Calculated properties

Ni3Zn3GaSb (Amm2), -2.4% biaxial strain in the (001) plane by WC → calculated Eg 0.00 eV
Mn2Co2N (Cmmm) by DFT-PBE → ΔEf -0.12 eV/atom
monoclinic Ni3PtSi4 (Pm, no. 6), uniaxially strained by -3% along [010] by DFT-PBE → D(E) averaged from about 0.2 eV below to about 0.2 eV above EF 0.328 states/eV per atom, ΔE vs. the undeformed cell 3.617 meV per atom, uniaxial stress (+ tensile, − compressive) -3.084 GPa
monoclinic BiI8Nb (C2/m, no. 12) by DFT-PBE (remark: doubtful: the gap is so narrow that the bands may be inverted) → directionally averaged hole effective mass (harmonic mean) 0.595 m₀
rhombohedral GaInSeTe (R3m, no. 160), biaxial ε∥ = +3%, (0001) plane by PET-OMAD-S+D3(BJ) (machine-learned potential) (remark: without LO-TO splitting) → ω_max(Γ) 246 cm^-1
hexagonal MoReS4 (P-6m2, no. 187), at a pressure of 2 GPa by rev-vdW-DF2 → atomic volume 16.9 Å^3/atom
LaBiAl2O6 (P42/mcm) by DFT-PBE → calculated Eg 2.80 eV
BaZnNF (P4/nmm) by LAK → directionally averaged hole effective mass (harmonic mean) 0.964 m₀
hexagonal C2GaV (P6_3mc, no. 186) by DFT-PBE → directionally averaged hole effective mass (harmonic mean) 0.532 m₀, VRH shear modulus G 57.57 GPa, Hill Young's modulus EH 154.2 GPa, elastic tensor component C11 262.1 GPa, elastic tensor component C12 134.1 GPa
1T-HfSe2 by r2SCAN+rVV10 → atomic volume 25.2 Å^3/atom
monoclinic CrMo2Sc (P2/m, no. 10), biaxial ε∥ = +2%, (100) plane by MACE-MPA-0 (machine-learned potential) → atomic volume 15.9 Å^3/atom
Ti2CN (R-3m), +1% biaxial strain in the (0001) plane by DFT-PBEsol → D(E) averaged from about 0.2 eV below to about 0.2 eV above EF 0.323 states/eV per atom, Fermi-surface average of vF 6.029 10⁵ m/s, ΔE vs. the undeformed cell 3.437 meV per atom, average in-plane normal stress (+ tensile, − compressive) 5.892 GPa
cubic O2Zr (Fm-3m, no. 225), at a pressure of 6 GPa by HSE06@PBE → calculated Eg 5.40 eV [measured: O2Zr (cubic fluorite, Fm-3m) at ambient pressure: band gap = 5.8 eV (indirect)]
monoclinic N3NbTaTi (C2/c, no. 15) by PET-MAD-S 1.6 (machine-learned potential) → ΔEf -1.42 eV/atom
BiS3Sb, two-dimensional (2D) nanosheet by DFT-PBE → calculated Eg 0.85 eV
AlB2-type B2Y by PBE+rVV10L → D(E) averaged from about 0.2 eV below to about 0.2 eV above EF 0.323 states/eV per atom, Fermi-surface average of vF 6.088 10⁵ m/s